Computed values

HSE06 run on cubic aluminium arsenide, K_i defect finished: K–Al nearest-neighbour bond length for charge +1 = 2.70 Å